Computed values

## YO(OH) in P21/m, (001) surface, ending in O over H, from the bulk band edges
hybrid DFT (HSE06) results
ionization energy: 5.57 eV

## tetragonal europium oxyiodide (EuOI) in P4/nmm
r2SCAN+rVV10 results
layer net moment: 6 μB per formula unit
layer thickness between outermost nuclei: 6.17 Å
layer strain when freed: -0.2 %
layer spacing in the crystal: 9.27 Å
shortest contact between layers: 4.22 Å

## alpha-quartz silica, defect pair of a P-on-Si substitution and a N-on-O substitution
DFT (r2SCAN) results
binding energy (positive if they attract) (N_O(0) + P_Si(+1) → N_O–P_Si(+1)): 0.37 eV
binding energy (positive if they attract) (N_O(-1) + P_Si(+1) → N_O–P_Si(0)): 2.41 eV

## tetragonal Zr2Pd2GaBi(110) slab in I-42d, outermost layer Zr2Pd2GaBi, subsurface Zr2Pd2GaBi, from the bulk band edges
DFT (r2SCAN) results
electron affinity: 3.62 eV

## monoclinic Pd3Sn4(100) slab in C2/m, outermost layer a half layer of Sn, subsurface Sn and Pd
DFT (r2SCAN) results
work function: 4.52 eV

## stannite Cu2BeSnS4, Sn on the Cu site, at the chemical potential limit most favorable to the defect
r2SCAN with HSE06 band edges results
remark: further charges may be stable
formation energy with Fermi level at valence band top (charge +3): 1.39 eV
formation energy with Fermi level at valence band top (charge +2): 1.50 eV
formation energy with Fermi level at valence band top (charge +1): 1.79 eV
formation energy with Fermi level at valence band top (charge 0): 2.92 eV

## monoclinic AlH2P3O10·2H2O(100) slab in P2/c, outermost layer H, subsurface H and 2 O
r2SCAN+rVV10 results
cleavage energy: 33.0 meV/Å²
tensile surface stress averaged over directions: -0.2 N/m

## monoclinic europium aluminum borate (EuAl3(BO3)4) in C2, (110) face, outermost layer O, subsurface O and Al, from the bulk band edges
DFT (r2SCAN) results
ionization energy: 7.37 eV

## monoclinic NaGaCr2O8(11-2) slab in C2/m, outermost layer O, subsurface O, from the bulk band edges
DFT (r2SCAN) results
ionization energy: 8.21 eV

## monoclinic hafnium oxide, defect pair of a Ca-on-Hf substitution and an Al-on-Hf substitution
DFT (r2SCAN) results
remark: the host may rearrange around Al_Hf–Ca_Hf(-1)
transition level above valence band (-1/-3): 1.06 eV

## tetragonal BaMg2P2(103) slab in I4/mmm, outermost layer Mg, subsurface P, from the bulk band edges
DFT (r2SCAN) results
ionization energy: 3.89 eV

## monoclinic C8H8Br2CoN2S2(010) slab in C2/c, outermost layer 2 Br, subsurface 4 H
r2SCAN+rVV10 results
surface energy: 0.21 J/m²

## CoS2 in Pa-3, (110) surface, ending in S over Co2S2
DFT (r2SCAN) results
moment within spheres of topmost atoms (Co): 0.84 μB

## cubic LiMg2Tl(100) slab in Fm-3m, outermost layer a half layer of Mg, subsurface LiTl
DFT (r2SCAN) results
surface energy: 0.61 J/m²

## tetragonal Sr2InGa7(001) slab in P-4m2, outermost layer a half layer of Sr, subsurface Ga and 2 Ga
DFT (r2SCAN) results
work function: 2.89 eV

## trigonal Sr2CuZnO2Se2(0001) slab in P3m1, outermost layer Sr, subsurface O
DFT (r2SCAN) results
work function: 2.28 eV